Computed values

1. aqueous half-reaction [MoOF2(OH)(H2O)2] + H⁺ + e⁻ ⇌ [MoF2(OH)2(H2O)2]: r2SCAN-D4/SMD//B3LYP-D4 with no outer waters (remark: the same calculation in ωB97M-V/SMD missed its lab check; the method's mean absolute error on like measurements is 0.26 V; a structure keeps a stray imaginary mode) standard potential E° vs. SHE -0.48 V
2. interstitial H in amorphous In-Zn oxide (In:Zn = 5:1), 174-atom sample no. 3: HSE06 + transition-state theory with r2SCAN prefactors (remark: a learned potential made the glass; the activation energy is too high, to judge by measurements; corrected for the glass's own relaxation) effective activation energy of defect diffusion, charge state +1, 100 to 400 °C 1.05 eV, log10 of the pre-exponential factor of the diffusion coefficient in cm²/s, q = +1, from 100 to 400 °C -1.4
3. hexagonal titanium [P63/mmc], carbon hopping between interstitial positions, at the highest saddle for diffusion in three dimensions, C next to 6 Ti: r2SCAN (remark: rough, from a coarse k-mesh) relaxation volume 7.9 Å³
4. AlB2-type TaB2 [P6/mmm]: r2SCAN+rVV10//rev-vdW-DF2 (remark: not checked against measurements) free energy of formation at 200 °C from harmonic phonons -0.699 eV/atom, free energy of formation at 300 °C from harmonic phonons -0.698 eV/atom, free energy of formation at 400 °C from harmonic phonons -0.698 eV/atom
5. IrSi [Pnma], free-standing 0.74 nm diameter [010] nanowire, 10 atoms per repeat, as Ir5Si5: r2SCAN (remark: this method missed its lab check on elements' work functions; magnetic here, unlike the bulk, perhaps spuriously) workfunction ϕ 4.58 eV
6. wurtzite Al0.75Sc0.25N carrying Be on the cation sublattice at 2.08% site occupancy and O on the anion sublattice at 2.08% site occupancy, stress-free, one quasi-random Al35Sc12BeN47O cell: LDA piezoelectrically stiffened longitudinal sound velocity along the c axis 9.06 km/s
7. organosilicate glass (SiCOH) with CH2 as a quarter of its bridges (modelled as Si32C16O48H32), one Kr atom, at one cell's lowest site, centred 2.74 Å from the nearest atom of the undisturbed glass, closest contact Kr to H 2.86 Å: rev-vdW-DF2 on r2SCAN+rVV10 geometries (remark: not checked against measurements; the glass is a bond-switching model) gas insertion energy E_ins (w.r.t. the free gas, negative for binding) -0.23 eV
8. one Au atom on a free-standing pristine ZrS2 monolayer with the octahedral 1T structure, where it lands: r2SCAN+rVV10 net Bader charge of Au 0.05 e, shortest Au–S distance d_min 2.26 Å, shortest Au–Zr distance d_min 2.79 Å
9. the reaction HCOOH* → HCO* + OH* on Ru(0001) precovered with 1.9 (Cp) per nm², 1.59 nm² cell: RPBE//rev-vdW-DF2 (remark: a reactant or product has no intact minimum; the clean surface's cell may differ in width) TS energy shift, covered minus clean surface, gas-referenced 0.10 eV
10. cubic carbon [Fd-3m], As_C-V_C associate, charge +1, spin 1, about D3d symmetry: DD-PBE0 on HSE06 geometries net unpaired spin on all arsenic atoms combined -0.01 electrons, net unpaired spin on all carbon atoms combined 2.01 electrons
11. gas-phase dissociation InCl2(NEt2) → InCl2 + NEt2: B2GP-PLYP-D3(BJ)//ωB97X-D3(BJ) (remark: not checked against measurements) bond dissociation energy (BDE) at 0 K 2.44 eV
12. the reaction AlCl2* → AlCl* + Cl* on Al/Co-terminated CoAl(110): harmonic transition-state theory on r2SCAN+rVV10//rev-vdW-DF2 (remark: the same calculation in rev-vdW-DF2 missed its lab check on barriers; the slab's lower magnetic state isn't used) base-10 logarithm of the forward reaction rate constant in s⁻¹ at 200 °C 10.2, base-10 logarithm of the forward reaction rate constant in s⁻¹ at 300 °C 10.6, base-10 logarithm of the forward reaction rate constant in s⁻¹ at 400 °C 10.9, log10 of the reverse reaction rate per site in s⁻¹ at unit coverages and 300 °C 7.6